{"compound": "α-cristobalite SiO2(101) surface with 4.9 Cl atoms per nm²", "system": "butanethiol adsorbed, at a gas pressure of 10 Pa, in a 1.63 nm² simulation cell", "method": "transition-state theory on rev-vdW-DF2//r2SCAN+rVV10", "remark": "not checked against measurements", "log10(equilibrium coverage) of the molecularly adsorbed species at 250 °C, as a fraction of sites and with reactions neglected": -10.0}
{"compound": "bare W(110)", "system": "MoOF4 adsorbed on a full inhibitor layer of acetylacetone (enol) (bound by Hacac → C5H7O2* + ½ H2; 2.7 per nm²), 1.48 nm² cell, gas at 10 Pa", "method": "transition-state theory on optB88-vdW//r2SCAN+rVV10", "remark": "not checked against measurements; the adsorbed precursor is ionized, so this holds only at about one per cell; with estimated vibrations", "log10(equilibrium coverage) of the molecularly adsorbed species at 400 °C, as a fraction of sites and with reactions neglected": -4.3}
{"compound": "bare Ru(0001)", "system": "ethanethiol adsorbed, 1.01 nm² cell, gas at 10 Pa", "method": "transition-state theory on optB88-vdW//r2SCAN+rVV10", "remark": "not checked against measurements", "log10(equilibrium coverage) of the molecularly adsorbed species at 250 °C, as a fraction of sites and with reactions neglected": 0.0}
{"compound": "pristine TiN(100)", "system": "bis(cyclopentadienyl)ruthenium adsorbed on a full inhibitor layer of pyridine (bound by pyridine → C5H4N* + ½ H2; 4.5 per nm²), at a gas pressure of 10 Pa, in a 1.78 nm² simulation cell", "method": "transition-state theory on r2SCAN+rVV10", "remark": "not checked against measurements; with estimated vibrations", "log10(equilibrium coverage) of the molecularly adsorbed species at 250 °C, as a fraction of sites and with reactions neglected": -7.2}
{"compound": "amorphous Si3N4, surface groups: 4.3 NH2/nm² + 4.3 NH/nm²", "system": "(cyclopentadienyl)tris(dimethylamido)hafnium adsorbed on a full inhibitor layer of benzotriazole (bound by benzotriazole + NH2* → C6H4N3* + NH3; 3.4 per nm²), less one molecule per cell,, at a gas pressure of 10 Pa, in a 1.16 nm² simulation cell", "method": "transition-state theory on HSE06-D3(BJ)//r2SCAN+rVV10", "remark": "not checked against measurements; one patch of a glass that a learned potential made; the slab has a lower form; with estimated vibrations", "log10(equilibrium coverage) of the molecularly adsorbed species at 250 °C, as a fraction of sites and with reactions neglected": -6.4}
{"compound": "Cu (111), bare", "system": "HfCl4 adsorbed on a full inhibitor layer of ethanol (bound by EtOH → C2H5O* + ½ H2; 4.7 per nm²), at a gas pressure of 10 Pa, in a 1.48 nm² simulation cell", "method": "transition-state theory on optB88-vdW//r2SCAN+rVV10", "remark": "not checked against measurements; with estimated vibrations", "log10(equilibrium coverage) of the molecularly adsorbed species at 250 °C, as a fraction of sites and with reactions neglected": -8.8}
{"compound": "amorphous HfO2 with 6.7×10¹⁴ OH/cm²", "system": "1,2,4-triazole adsorbed, at a gas pressure of 10 Pa, in a 1.19 nm² simulation cell", "method": "transition-state theory on HSE06-D3(BJ)//r2SCAN+rVV10", "remark": "not checked against measurements; one patch of a glass that a learned potential made", "log10(equilibrium coverage) of the molecularly adsorbed species at 250 °C, as a fraction of sites and with reactions neglected": -0.1}
{"compound": "amorphous Al2O3 with 7.2 OH per nm²", "system": "1,2-ethanedithiol adsorbed, 1.11 nm² cell, gas at 10 Pa", "method": "transition-state theory on rev-vdW-DF2//r2SCAN+rVV10", "remark": "not checked against measurements; one patch of a glass that a learned potential made; the slab has a lower form", "log10(equilibrium coverage) of the molecularly adsorbed species at 250 °C, as a fraction of sites and with reactions neglected": -5.2}